formula  space group  theory  logarithmic derivative of the magnetic moment with respect to volume  K [GPa]
tetragonal Rh2LaSbAs  P4/nmm  r²SCAN  5.71  128
tetragonal AuCo2Ta2  P4/mbm  r²SCAN  3.90  212
YCrGeO5  Pbam  r2SCAN+U  0.15  184
GdSb  Fm-3m  r2SCAN+rVV10  0.02  63.1
tetragonal Pd6CrTe  P4/mmm  r²SCAN  0.50  156
monoclinic V5CsSe8  C2/m  r²SCAN  0.27  52.4
tetragonal Au3PtPd12  P4/mmm  r²SCAN  2.23  180
tetragonal Zn2Ni9Ti  P4/mmm  r²SCAN  1.14  199